First-principles data

r²SCAN+rVV10 run on IPtTe₂ (space group P2/m, #10) finished: ρ = 7.95 g/cm³, energy relative to the most stable decomposition products = 52 meV per atom, energy of cohesion = 3.45 eV/atom, N(E_F) = 0.24 per eV per atom
DFT-PBE run on K₂P₂Si (space group Ibam, #72) finished: ρ = 2.01 g/cm³, energy of cohesion = 3.16 eV/atom
r²SCAN+rVV10 run on Ir3Te2I5 (space group P-1) finished: ρ = 8.06 g/cm³, energy relative to the most stable decomposition products = 56 meV per atom, energy of cohesion = 3.69 eV/atom
DFT-PBE run on HfO₆TaY (space group P312, #149) finished: ρ = 7.47 g/cm³, energy of cohesion = 7.43 eV/atom
r²SCAN+rVV10 run on AuCs₃Ge₃Pb (space group Pmn2₁, #31) finished: ρ = 5.68 g/cm³, energy relative to the most stable decomposition products = 22 meV per atom, energy of cohesion = 3.01 eV/atom
r²SCAN+U run on As₂CoO₄ (space group P2₁, #4) finished: ρ = 4.37 g/cm³, energy relative to the most stable decomposition products = 7 meV per atom
DFT-r2SCAN run on AlAuHf (space group P6₃mc, #186) finished: ρ = 12.13 g/cm³, energy of cohesion = 5.08 eV/atom, N(E_F) = 0.22 per eV per atom
DFT-r2SCAN run on Fe₃Mg₃O₁₂Ti₂ (space group P1, #1) finished: ρ = 4.33 g/cm³, energy relative to the most stable decomposition products = 38 meV per atom, energy of cohesion = 5.65 eV/atom
DFT-r2SCAN run on Fe₂GaMn₂N₅ (space group C2, #5) finished: ρ = 5.44 g/cm³, energy relative to the most stable decomposition products = 96 meV per atom, energy of cohesion = 4.58 eV/atom, N(E_F) = 0.41 per eV per atom
DFT-r2SCAN run on AlFe₂Ni (space group P4₂/mmc, #131) finished: ρ = 6.98 g/cm³, energy relative to the most stable decomposition products = 60 meV per atom, energy of cohesion = 4.67 eV/atom, N(E_F) = 0.64 per eV per atom
r²SCAN+U run on FeLi₂O₃ (space group Fdd2, #43) finished: ρ = 3.82 g/cm³, energy relative to the most stable decomposition products = 2 meV per atom
DFT-PBE run on GaLa₂MnO₆ (space group I4/m, #87) finished: ρ = 6.81 g/cm³, energy relative to the most stable decomposition products = 58 meV per atom, energy of cohesion = 5.96 eV/atom, N(E_F) = 0.02 per eV per atom
r²SCAN+U run on Co5F14 (space group P-1) finished: ρ = 4.08 g/cm³
DFT-r2SCAN run on Fe₂Sc (space group Fd3̄m, #227) finished: ρ = 5.97 g/cm³, energy relative to the most stable decomposition products = -76 meV per atom, energy of cohesion = 4.62 eV/atom, N(E_F) = 0.63 per eV per atom
DFT-PBE run on Cs₃F₆Sc (space group Fm3̄m, #225) finished: ρ = 3.96 g/cm³, energy relative to the most stable decomposition products = 15 meV per atom, energy of cohesion = 4.59 eV/atom
DFT-r2SCAN run on Ga₃Mn₅Pt (space group C2/m, #12) finished: ρ = 8.60 g/cm³, energy of cohesion = 3.70 eV/atom, N(E_F) = 0.47 per eV per atom